First-principles data

## CLa12Ru36Si23 (space group P-6m2, no. 187)
PBEsol results
net spin moment: 0.00 μB per atom

## HfMg3O20Ta6 (space group P2/c, no. 13)
HSE06 results
calculated direct band gap: 5.94 eV
density ρ: 8.03 g/cm^3
ΔE vs. competing phases: 3 meV/atom

## Ba2O5W (space group Pnma, no. 62)
r²SCAN results
Debye velocity vD: 2.85 km/s
maximum speed of sound in any direction: 5.01 km/s
minimum acoustic velocity v_min over all propagation directions: 2.35 km/s
acoustic impedance Z (polycrystal): 33.5 MRayl
κ_min (Cahill, 300 K): 0.80 W/(m·K)

## NaCa6GdF16 (space group Cm)
r²SCAN results
cell volume per atom: 12.5 Å³ per atom

## Zr2GePS2 (space group P-4m2)
r²SCAN results
shear modulus: 61 GPa
tensile modulus: 158 GPa

## NaSe4Ta25Te6 (space group P4, no. 75)
r²SCAN+rVV10 results
shear modulus: 21 GPa
tensile modulus: 57 GPa

## As4GeLiSi3 (space group Pbam, no. 55)
HSE06 results
calculated band gap Eg: 1.22 eV

## GeMn2O6(10-11) (space group P-31m, no. 162)
r²SCAN results
surface energy σ: 1.16 J/m^2